DFT results

Formula, Space group, Method, Formation energy [eV per atom]
In7As6Sb, R3m, r2SCAN, -0.36